Calculated properties

the reaction Ru(hfac)* → Ru* + hfac* on Ru(0001) (hfac: hexafluoroacetylacetonate) was studied in harmonic transition-state theory on RPBE//rev-vdW-DF2 (remark: an earlier saddle may be higher), where its 200 °C forward rate constant, log10(k/s⁻¹) equals 10.8, its 300 °C forward rate constant, log10(k/s⁻¹) equals 11.2, its 400 °C forward rate constant, log10(k/s⁻¹) equals 11.4 and its log10 of the reverse rate constant in s⁻¹ at 300 °C, per site at unit coverages equals 9.3.
cyclo[CCCHCHCH](ads) → CCHCHCHC(ads) on Mo(110) was studied in harmonic transition-state theory on r2SCAN+rVV10//rev-vdW-DF2 (remark: the same calculation in rev-vdW-DF2 missed its lab check on barriers), where its 200 °C forward rate constant, log10(k/s⁻¹) equals 5.2, its 300 °C forward rate constant, log10(k/s⁻¹) equals 6.7, its 400 °C forward rate constant, log10(k/s⁻¹) equals 7.7 and its decadic logarithm of the backward rate coefficient in s⁻¹ at 300 °C equals 2.0.